compound	case	theory	remark	result
amorphous InZnO_x (In/Zn = 2/1)	In atom (neighbours O at 2.09, 2.13 and 2.15 Å; H at 2.02 Å; nearest metal Zn at 2.96 Å; 1.73 Å from the defect) with the most spin in its sphere at an O vacancy with one H 2.7 Å away (charge 0; as H on metal; the missing O was bonded to 3 In; the metals nearest to the vacant site are In at 1.7 Å, Zn at 2.4 Å, In at 2.5 Å, Zn at 2.5 Å and Zn at 3.2 Å)	r²SCAN	a learned potential made the glass; the structure isn't a minimum in HSE06; it may ionize in a larger cell; this form is never the stable one in HSE06	l = 0 component of the spin population in the atom's PAW augmentation sphere 0.106 electrons; np↑ − np↓ within the atomic PAW sphere 0.102 electrons; d-projected spin population within the atomic PAW sphere 0.004 electrons
low-density amorphous InGaZnO₄ (5.24 g/cm³)	H atom (neighbours Zn at 1.68 Å (which has 3 O), Ga at 1.69 Å (4 O); nearest O at 2.33 and 2.41 Å) at an O vacancy with one H 2.5 Å away (charge 0; as H on metal; the missing O was bonded to 1 In, 1 Ga and 1 Zn; the metals nearest to the vacant site are In at 2.0 Å, Zn at 2.2 Å, In at 2.6 Å, Ga at 3.1 Å and Zn at 3.1 Å)	HSE06 on r2SCAN geometries	a learned potential made the glass; this form is never the stable one in HSE06	l = 0 component of the spin population in the atom's PAW augmentation sphere 0.008 electrons
amorphous GaZnO_x (Ga/Zn = 5/1)	Ga atom (neighbours O at 1.82, 1.87, 1.94 and 1.97 Å; nearest metal Ga at 2.84 Å; 1.64 Å from the defect) at an O vacancy with one H 2.3 Å away (charge 0; as H on metal; the missing O was bonded to 3 Ga; the metals nearest to the vacant site are Ga at 1.6 Å, Ga at 1.7 Å, Ga at 1.9 Å, Zn at 3.2 Å and Ga at 3.3 Å)	r²SCAN	a learned potential made the glass; this form is never the stable one in HSE06	l = 0 component of the spin population in the atom's PAW augmentation sphere 0.035 electrons; np↑ − np↓ within the atomic PAW sphere 0.035 electrons; d-projected spin population within the atomic PAW sphere 0.013 electrons
amorphous In-Ga-Zn-O (In:Ga:Zn = 2:1:3)	In atom (neighbours O at 2.09, 2.12, 2.18, 2.19 and 2.31 Å; H at 2.06 Å; nearest metal Zn at 3.12 Å; 2.06 Å from the defect) at an O vacancy holding one H (charge 0; as H on metal; the missing O was bonded to 1 In and 2 Zn; nearest metals Zn at 1.9 Å, In at 2.2 Å, Zn at 2.2 Å, In at 2.8 Å and Zn at 3.1 Å)	LAK on r2SCAN geometries	a learned potential made the glass; it may ionize in a larger cell; this form is never the stable one in HSE06	l = 0 component of the spin population in the atom's PAW augmentation sphere 0.003 electrons; np↑ − np↓ within the atomic PAW sphere 0.005 electrons; d-projected spin population within the atomic PAW sphere 0.003 electrons
amorphous In-Ga-Zn-O (In:Ga:Zn = 5:1:3)	In atom (neighbours O at 2.10, 2.10, 2.11, 2.16 and 2.45 Å; nearest metal In at 3.09 Å; 4.9 Å from the defect) at an O vacancy holding one H (charge 0; as H on metal; the missing O was bonded to 1 Ga and 2 Zn; nearest metals Zn at 1.6 Å, Zn at 2.0 Å, Ga at 2.3 Å, In at 3.1 Å and Ga at 3.4 Å)	LAK on r2SCAN geometries	a learned potential made the glass; it may ionize in a larger cell; this form is never the stable one in HSE06	l = 0 component of the spin population in the atom's PAW augmentation sphere 0.005 electrons; np↑ − np↓ within the atomic PAW sphere 0.003 electrons; d-projected spin population within the atomic PAW sphere 0.004 electrons
amorphous GaZnO_x (Ga/Zn = 1/2)	O atom (neighbours Ga at 1.90 Å (which has 4 O), Zn at 2.04 Å (4 O), Ga at 2.08 Å (5 O), Zn at 2.09 Å (3 O); 2.98 Å from the defect) at an O vacancy holding one H (charge 0; as H on metal; the missing O was bonded to 4 Zn; nearest metals Zn at 1.5 Å, Zn at 1.6 Å, Zn at 1.8 Å, Zn at 2.4 Å and Zn at 3.5 Å)	HSE06 on r2SCAN geometries	a learned potential made the glass; this form is never the stable one in HSE06	l = 0 component of the spin population in the atom's PAW augmentation sphere 0.006 electrons; np↑ − np↓ within the atomic PAW sphere 0.043 electrons
amorphous GaZnO_x (Ga/Zn = 2/1)	Zn atom (neighbours O at 1.90, 2.01, 2.06 and 2.11 Å; nearest metal Ga at 2.73 Å; 2.24 Å from the defect) at an O vacancy (charge +1; the missing O was bonded to 2 Ga and 1 Zn; nearest metals Ga at 1.9 Å, Zn at 2.2 Å, Ga at 2.7 Å, Ga at 3.1 Å and Ga at 3.3 Å)	r²SCAN	a learned potential made the glass; this form is never the stable one in HSE06	l = 0 component of the spin population in the atom's PAW augmentation sphere 0.003 electrons; np↑ − np↓ within the atomic PAW sphere 0.003 electrons; d-projected spin population within the atomic PAW sphere 0.005 electrons
amorphous In-Ga-Zn-O (In:Ga:Zn = 2:1:2)	O atom (neighbours Zn at 1.95 Å (which has 5 O), In at 2.04 Å (5 O), In at 2.10 Å (4 O); 2.86 Å from the defect) at an O vacancy holding one H (charge 0; as H on metal; the missing O was bonded to 2 In and 1 Zn; nearest metals Zn at 1.8 Å, In at 2.2 Å, In at 2.3 Å, Zn at 2.9 Å and Ga at 3.5 Å)	r²SCAN	a learned potential made the glass; it may ionize in a larger cell; this form is never the stable one in HSE06	l = 0 component of the spin population in the atom's PAW augmentation sphere 0.007 electrons; np↑ − np↓ within the atomic PAW sphere 0.077 electrons
amorphous In-Ga-Zn-O (In:Ga:Zn = 1:4:1)	Ga atom (neighbours O at 1.86, 1.93, 1.94, 2.04 and 2.26 Å; H at 1.85 Å; nearest metal Zn at 2.84 Å; 1.85 Å from the defect) at an O vacancy holding one H (charge 0; as H on metal; the missing O was bonded to 2 Ga; nearest metals Ga at 1.7 Å, Ga at 2.1 Å, Ga at 2.7 Å, Zn at 2.8 Å and Zn at 3.1 Å)	LAK on r2SCAN geometries	a learned potential made the glass; it may ionize in a larger cell; this form is never the stable one in HSE06	l = 0 component of the spin population in the atom's PAW augmentation sphere 0.016 electrons; np↑ − np↓ within the atomic PAW sphere 0.021 electrons; d-projected spin population within the atomic PAW sphere 0.008 electrons
amorphous In-Ga-Zn-O (In:Ga:Zn = 2:3:1)	In atom (neighbours O at 2.12, 2.13 and 2.20 Å; H at 1.93 Å; nearest metal Ga at 2.85 Å; 1.93 Å from the defect) at an O vacancy holding one H (charge 0; as H on metal; the missing O was bonded to 2 In, 1 Ga and 1 Zn; nearest metals In at 2.0 Å, Zn at 2.2 Å, Ga at 2.4 Å, In at 2.9 Å and Ga at 3.5 Å)	r²SCAN	a learned potential made the glass; it may ionize in a larger cell; this form is never the stable one in HSE06	l = 0 component of the spin population in the atom's PAW augmentation sphere 0.024 electrons; np↑ − np↓ within the atomic PAW sphere 0.050 electrons; d-projected spin population within the atomic PAW sphere 0.016 electrons
Ga₂O₃ in the amorphous phase	H atom (neighbours Ga at 1.66 Å (which has 4 O), Ga at 2.15 Å (4 O); nearest O at 2.47 and 2.52 Å) at an O vacancy holding one H (charge 0; as H on metal; the missing O was bonded to 3 Ga; nearest metals Ga at 2.0 Å, Ga at 2.1 Å, Ga at 2.1 Å, Ga at 3.0 Å and Ga at 3.2 Å)	HSE06 on r2SCAN geometries	a learned potential made the glass; this form is never the stable one in HSE06	l = 0 component of the spin population in the atom's PAW augmentation sphere 0.001 electrons
amorphous InZnO_x (In/Zn = 1/1)	H atom (neighbours In at 1.76 Å (which has 3 O), Zn at 2.09 Å (4 O); nearest O at 2.40 and 2.58 Å) at an O vacancy with one H 2.7 Å away (charge 0; as H on metal; the missing O was bonded to 2 In and 1 Zn; the metals nearest to the vacant site are In at 1.7 Å, Zn at 2.1 Å, In at 2.2 Å, In at 3.1 Å and Zn at 3.7 Å)	LAK on r2SCAN geometries	a learned potential made the glass; this form is never the stable one in HSE06	l = 0 component of the spin population in the atom's PAW augmentation sphere 0.058 electrons